Ga2PSb (R3m) (+2.4% (0001) biaxial strain, out-of-plane dimension fixed) was studied in DFT (r2SCAN), where its strain energy equals 13.29 meV/atom and its mean biaxial stress (tension positive) equals 3.439 GPa.
indium gallium arsenide (In3GaAs4) (P-4m2) (+1.5% (110) biaxial strain, out-of-plane dimension fixed) was studied in LC-ωPBE, where its strain energy equals 6.212 meV/atom and its mean biaxial stress (tension positive) equals 2.523 GPa.